At the r2SCAN+rVV10//rev-vdW-DF2 level, the dissociation of adsorbed NH3 into adsorbed NH2 and H on Ru(0001) at an EtCp precoverage of 1.3 nm⁻² (slab cell with a surface area of 1.59 nm²) (remark: not checked against measurements) shows a ΔE of reaction with adsorbates at infinite separation of -0.26 eV.

At the optB88-vdW//rev-vdW-DF2 level, the reaction BH* → B* + H* on Mo(110) (remark: not checked against measurements) shows a ΔE of reaction with adsorbates at infinite separation of 0.00 eV.